First-principles data

| Crystal | Space group | Functional | Result |
|---|---|---|---|
| Ca2Pd2Al3 | C2/m | DFT-r2SCAN | interband ε_2 at 3 eV 7.5; interband ε_2 at 5 eV 5.2 |
| OsOF4 | P21/c, no. 14 | r2SCAN+rVV10 | effective mass of electrons at an angle of 3° to the crystallographic a axis 2.7 m₀; m_e*[010] 33 m₀; conduction-band effective mass at 3° from the normal to the (001) plane 47 m₀ |